At the r2SCAN+D3(BJ)-ATM level, a neutral Pt vacancy in TiMo5PtAl [Pmm2] (32-atom cell) shows a mean density of states in a window of roughly ±0.4 eV centred on E$_F$ of 0.887 states/eV per atom.